First-principles data

[PW91] Ga5P4As (Imm2), (100) surface, 3.9 Å film: electron affinity (EA) = 3.7 eV
[PBE+D3] LiAlS2 (R3m), (11-20) surface, 11.3 Å film: electron affinity (EA) = 3.7 eV
[PBEsol] ordered Ge0.25Si0.75 (R3m), (11-20)-oriented surface, 7.8-Å-thick slab passivated with hydrogen: electron affinity (EA) = 3.6 eV
[PBE] AgSbSeTe (P3m1), (11-20)-oriented surface, 4.2 Å thick layer: electron affinity (EA) = 3.4 eV
[HSE06] MnS2Zn (P3m1), (11-20)-oriented surface, 7.7 Å thick layer (remark: not the ground state; doubtful: the run may have ended in a false, metastable or unconverged electronic or spin state): electron affinity (EA) = 3.1 eV
[HSEsol] PbSnBr4, sheet: electron affinity (EA) = 4.2 eV
[PBE] barium hydride chloride (BaHCl) (P4/nmm), (100)-oriented surface, 11.1 Å thick layer: electron affinity (EA) = 1.3 eV
[PBEsol] Ga4Se3S, neutral S vacancy in a sheet, 32-atom cell (remark: doubtful): electron affinity (EA) = 4.6 eV
[HSE06] Cl2CuNa (P3m1), (11-20)-oriented surface, 4.1 Å thick layer: electron affinity (EA) = 2.1 eV
[HSE06] S4SnTi (Imma), (110)-oriented surface, 10.2 Å thick layer: electron affinity (EA) = 5.2 eV
[r²SCAN] silver sulfide (Ag2S) (Cmcm), (100)-oriented surface, 4.6 Å thick layer: electron affinity (EA) = 3.3 eV [experimental value: Ag2S (P21/c): electron affinity = 3.66 eV]
[HSE06@PBE] aluminum chloride (AlCl3) (C2/m), two-dimensional structure, 2 monolayers: electron affinity (EA) = 2.0 eV
[HSE06@PBE] rock-salt silver chloride (Fm-3m), (001)-oriented surface, 10.9 Å thick layer: electron affinity (EA) = 4.0 eV [experimental value: AgCl (Fm-3m): electron affinity = 3 eV]
[PBE] ScCuTe2 (P3m1), (11-20) surface, 4.2 Å film: electron affinity (EA) = 4.0 eV
[r2SCAN+rVV10] BiSbSeTe2 (C2/m), two-dimensional structure, 3 monolayers: electron affinity (EA) = 4.5 eV
[PBE+SOC] 3C-gallium phosphide, (110)-oriented surface, 9.6 Å thick layer: electron affinity (EA) = 4.4 eV [experimental value: electron affinity = 3.45 eV (single crystal, (110) face, cleaved surface, approximate preliminary value, photoemission)]
[LDA] Sc3AlN4 (C2/m), (010) surface, 6.2 Å film: electron affinity (EA) = 2.9 eV
[r2SCAN+rVV10] Bi2Sb2STeSe4 (Pm), sheet, 2 layers (remark: doubtful): electron affinity (EA) = 5.3 eV
[HSE06@PBE] Cd2Cl6Mg (P-31m), two-dimensional structure, 2 monolayers: electron affinity (EA) = 3.5 eV
[PBE] CdGeSrTe4, (100)-oriented slab, thickness ≈ 13 Å, indices referred to the ordered cell, Se substituted for the outermost Te: electron affinity (EA) = 4.7 eV
[r²SCAN] CuPt-ordered GaAs0.5Sb0.5, (11-20)-oriented surface, 8.5 Å thick layer: electron affinity (EA) = 3.9 eV
[HSE06] AsN2Sb, two-dimensional structure: electron affinity (EA) = 2.8 eV
[HSE06@PBE] ordered MoS0.5Te1.5 (Pmc2_1), two-dimensional structure, 2 monolayers (remark: doubtful): electron affinity (EA) = 3.3 eV
[PBEsol] gamma-NOTa, (100)-oriented surface, 6.2 Å thick layer: electron affinity (EA) = 5.0 eV